Calculated properties

compound	space group	functional	remark	result
Tl4SnS3	P4/ncc	r²SCAN+rVV10	-	per-atom electron population of the occupied S(3p) states 4.6; sulfur 3p band centre (filled states only, valence band top at zero) -2.62 eV
W2BiO2Cl8	No. 2	r²SCAN+U+rVV10	-	net magnetic moment μ 0.00 μ_B/atom
C9H19O4PSi	No. 4	r²SCAN+SOC	-	valence-band spin splitting 0.00 meV; energy separation of the spin-split conduction bands 0.00 meV
Al2Rh3W	No. 123	r2SCAN	metallic, and in good metals electrons carry most of the heat	Pugh's ratio B/G 1.75; speed of sound (longitudinal) 6.29 km s⁻¹; shear sound velocity 3.59 km s⁻¹; mean acoustic wave velocity 3.98 km s⁻¹; Θ_D 497 K; amorphous limit of the lattice thermal conductivity 1.3 W/(m K)